Computed values

Crystal & Space group & System & Functional & Remark & Result \\
\hline
m-HfO$_{2}$ & - & Al dopant on a Hf site (AlHf), charge state -1 & r2SCAN & such values missed their lab check & initial-state O 1s core-level shift (CLS) in binding energy vs. pristine bulk, mean over 3 atoms 1.9 Å from the defect centre -0.45 eV; initial-state O 1s core-level binding energy shift relative to the pristine crystal, averaged over 2 atoms at 2.1 Å from the defect center (lower value of 2 inequivalent site types at that distance) -0.51 eV; initial-state ΔE$_{B}$(O 1s) w.r.t. perfect crystal (one atom at r = 2.1 Å from defect center, higher-valued of 2 site types at this r) -0.38 eV; initial-state shift in O 1s core-electron binding energy (ΔCEBE) from its perfect-crystal value, for a single atom 2.8 Å from the defect center -0.90 eV; initial-state shift in O 1s core-electron binding energy (ΔCEBE) from its perfect-crystal value, for a single atom 3.5 Å from the defect center -0.23 eV; initial-state shift in O 1s core-electron binding energy (ΔCEBE) from its perfect-crystal value, for a single atom 3.7 Å from the defect center -0.15 eV \\
α-quartz SiO2 & P3221 & As on Si's site next to interstitial O, charge -1 & r2SCAN & such values missed their lab check & initial-state shift in O 1s core-electron binding energy (ΔCEBE) from its perfect-crystal value, for a single atom 3.1 Å from the defect center -2.08 eV; initial-state shift in O 1s core-electron binding energy (ΔCEBE) from its perfect-crystal value, for a single atom 3.2 Å from the defect center -1.51 eV; initial-state shift in O 1s core-electron binding energy (ΔCEBE) from its perfect-crystal value, for a single atom 3.3 Å from the defect center -1.38 eV; initial-state shift in O 1s core-electron binding energy (ΔCEBE) from its perfect-crystal value, for a single atom 3.4 Å from the defect center -0.77 eV; initial-state shift in O 1s core-electron binding energy (ΔCEBE) from its perfect-crystal value, for a single atom 3.9 Å from the defect center -0.91 eV; initial-state shift in O 1s core-electron binding energy (ΔCEBE) from its perfect-crystal value, for a single atom 5.3 Å from the defect center -1.12 eV \\
bixbyite In$_{2}$O$_{3}$ & No. 206 & N–W defect pair (NO–WIn), defect charge +2, In site with CN = 6, host d(In–O) = 2.13–2.23 Å & r2SCAN & such values missed their lab check & initial-state shift in O 1s core-electron binding energy (ΔCEBE) from its perfect-crystal value, for a single atom 2.1 Å from the defect center 1.48 eV; O 1s binding energy shift from the defect-free crystal in the initial-state approximation, for one atom 2.3 Å from the defect centre (lower value of 2 site types at this distance) 0.95 eV; initial-state ΔE$_{B}$(O 1s) w.r.t. perfect crystal (one atom at r = 2.3 Å from defect center, higher-valued of 2 site types at this r) 1.56 eV; initial-state shift in O 1s core-electron binding energy (ΔCEBE) from its perfect-crystal value, for a single atom 2.4 Å from the defect center 1.48 eV; initial-state shift in O 1s core-electron binding energy (ΔCEBE) from its perfect-crystal value, for a single atom 3.2 Å from the defect center 0.71 eV; O 1s binding energy shift from the defect-free crystal in the initial-state approximation, for one atom 3.5 Å from the defect centre (lower value of 2 site types at this distance) 0.64 eV \\
InGaZnO$_{4}$ & No. 10 & Al–O defect pair (Al$_{\mathrm{Ga}}$–O$_{\mathrm{i}}$), row arrangement of Ga and Zn, net charge 0, at the O position 1.94 Å from 1 Ga and 2.21 to 2.23 Å from 3 In & r2SCAN & such values missed their lab check & initial-state shift in O 1s core-electron binding energy (ΔCEBE) from its perfect-crystal value, for a single atom 0.9 Å from the defect center 1.20 eV; initial-state shift in O 1s core-electron binding energy (ΔCEBE) from its perfect-crystal value, for a single atom 1.8 Å from the defect center 1.20 eV; initial-state shift in O 1s core-electron binding energy (ΔCEBE) from its perfect-crystal value, for a single atom 1.9 Å from the defect center -0.25 eV; initial-state O 1s core-level shift (CLS) in binding energy vs. pristine bulk, mean over 2 atoms 2.1 Å from the defect centre -0.23 eV; initial-state shift in O 1s core-electron binding energy (ΔCEBE) from its perfect-crystal value, for a single atom 2.8 Å from the defect center 0.03 eV; initial-state O 1s core-level shift (CLS) in binding energy vs. pristine bulk, mean over 2 atoms 3.4 Å from the defect centre -0.05 eV \\
monoclinic ZrO$_{2}$ & - & N–H defect pair (N$_{\mathrm{O}}$–H$_{\mathrm{i}}$), defect charge 0, O site with CN = 3, host d(O–Zr) = 2.05–2.16 Å & r2SCAN & such values missed their lab check & initial-state shift in O 1s core-electron binding energy (ΔCEBE) from its perfect-crystal value, for a single atom 3.3 Å from the defect center 0.02 eV; initial-state shift in O 1s core-electron binding energy (ΔCEBE) from its perfect-crystal value, for a single atom 3.4 Å from the defect center 0.06 eV; initial-state shift in O 1s core-electron binding energy (ΔCEBE) from its perfect-crystal value, for a single atom 3.5 Å from the defect center 0.06 eV \\
tetragonal SrTiO3 & I4/mcm & vacancy of O next to a vacancy of Sr, charge 0, on the O site with 2 Ti at 1.96 Å and 4 Sr at 2.67 to 2.85 Å & r2SCAN & such values missed their lab check & initial-state O 1s core-level shift (CLS) in binding energy vs. pristine bulk, mean over 4 atoms 3.7 Å from the defect centre 0.07 eV; initial-state O 1s core-level shift (CLS) in binding energy vs. pristine bulk, mean over 2 atoms 4.2 Å from the defect centre 0.70 eV; initial-state shift in O 1s core-electron binding energy (ΔCEBE) from its perfect-crystal value, for a single atom 6.1 Å from the defect center 0.20 eV \\
HfZrO4 & Pc & F on O's site next to Si on Hf's site, polar orthorhombic phase, Hf and Zr in alternate (001) planes, charge -1, on the O site with 2 Hf at 2.13 to 2.25 Å and 2 Zr at 2.13 to 2.26 Å & r2SCAN & such values missed their lab check & initial-state shift in O 1s core-electron binding energy (ΔCEBE) from its perfect-crystal value, for a single atom 2.0 Å from the defect center 0.23 eV; initial-state shift in O 1s core-electron binding energy (ΔCEBE) from its perfect-crystal value, for a single atom 2.3 Å from the defect center -0.50 eV; initial-state shift in O 1s core-electron binding energy (ΔCEBE) from its perfect-crystal value, for a single atom 2.8 Å from the defect center -0.71 eV; initial-state O 1s core-level shift (CLS) in binding energy vs. pristine bulk, mean over 2 atoms 2.9 Å from the defect centre 0.12 eV; initial-state shift in O 1s core-electron binding energy (ΔCEBE) from its perfect-crystal value, for a single atom 3.0 Å from the defect center -0.21 eV; O 1s binding energy shift from the defect-free crystal in the initial-state approximation, for one atom 3.1 Å from the defect centre (lower value of 2 site types at this distance) -0.70 eV \\
sapphire (Al$_{2}$O$_{3}$) & - & P dopant on an O site (PO), charge state +1 & r2SCAN & such values missed their lab check & initial-state shift in O 1s core-electron binding energy (ΔCEBE) from its perfect-crystal value, for a single atom 4.2 Å from the defect center 0.60 eV; initial-state shift in O 1s core-electron binding energy (ΔCEBE) from its perfect-crystal value, for a single atom 4.3 Å from the defect center 0.65 eV; initial-state shift in O 1s core-electron binding energy (ΔCEBE) from its perfect-crystal value, for a single atom 4.6 Å from the defect center 0.62 eV \\
anatase (TiO$_{2}$) & - & F–Y defect pair (FO–YTi), charge state 0 & r2SCAN & such values missed their lab check & initial-state shift in O 1s core-electron binding energy (ΔCEBE) from its perfect-crystal value, for a single atom 4.0 Å from the defect center 0.17 eV; initial-state O 1s core-level shift (CLS) in binding energy vs. pristine bulk, mean over 2 atoms 5.0 Å from the defect centre -0.18 eV \\
zincite (ZnO) & - & Na–S defect pair (NaZn–SO), charge state +3 & r2SCAN & such values missed their lab check & initial-state O 1s core-level shift (CLS) in binding energy vs. pristine bulk, mean over 2 atoms 1.5 Å from the defect centre 2.54 eV; initial-state shift in O 1s core-electron binding energy (ΔCEBE) from its perfect-crystal value, for a single atom 2.5 Å from the defect center 0.08 eV; initial-state shift in O 1s core-electron binding energy (ΔCEBE) from its perfect-crystal value, for a single atom 3.3 Å from the defect center 0.82 eV; initial-state shift in O 1s core-electron binding energy (ΔCEBE) from its perfect-crystal value, for a single atom 4.0 Å from the defect center 1.64 eV; initial-state O 1s core-level shift (CLS) in binding energy vs. pristine bulk, mean over 2 atoms 4.1 Å from the defect centre 1.33 eV \\